First-principles data

r2SCAN gives MgFePd6 (P4/mmm) an average volume per atom of 14.8 A^3/atom.